Computed values

With r2SCAN meta-GGA, we obtain for a Ga atom (bonded to 5 O; to 4 O without the defect; 2.44 Å from the defect) at an O vacancy holding two H (charge +2; as one H on metal and a hydroxyl; the missing O was bonded to 2 In and 2 Zn; nearest metals Zn at 1.7 Å, Zn at 1.9 Å, In at 2.9 Å, In at 3.4 Å and Ga at 3.5 Å) in amorphous InGaZnO4 (cooled at 270 K/ps) (remark: such values missed their lab check; a learned potential made the glass; includes a lasting rearrangement of the glass) a ⁷¹Ga quadrupolar coupling constant C_Q of 14.0 MHz and an EFG tensor asymmetry of 0.35.